First-principles data

r2SCAN+rVV10 predicts that La4IrTeSe2 (P2/m) has a shortest La–Ir distance of 2.86 Å, a shortest La–Se distance of 2.99 Å and a shortest La–Te distance of 3.15 Å.
DFT-r2SCAN gives H2PdZr2 (I4/mmm) a shortest Zr–H distance of 2.09 Å and a shortest Zr–Pd distance of 2.89 Å.
r2SCAN+rVV10 predicts that La4ScTe5 (R-3m) has a shortest Sc–Te distance of 2.99 Å and a shortest La–Te distance of 3.21 Å.
DFT-r2SCAN predicts that Al8Ir2W (Immm) has a shortest Ir–Al distance of 2.59 Å and a shortest W–Al distance of 2.62 Å.
r2SCAN+U predicts that O14Si4V2Zn3 (C2/c) has a shortest Si–O distance of 1.61 Å, a shortest V–O distance of 1.90 Å and a shortest Zn–O distance of 1.91 Å.
DFT-r2SCAN predicts that Mo2Ta3W (P4/mmm) has a shortest Ta–Mo distance of 2.78 Å and a shortest Ta–W distance of 2.79 Å.
DFT-r2SCAN predicts that Ga2Mn5Zn (I4/mmm) has a shortest Mn–Ga distance of 2.66 Å, a shortest Mn–Mn distance of 2.67 Å and a shortest Mn–Zn distance of 2.67 Å.
r2SCAN+rVV10 gives Ba2BiS5Zn (Cmc2_1) a shortest Zn–S distance of 2.28 Å, a shortest Bi–S distance of 2.61 Å and a shortest Ba–S distance of 3.06 Å.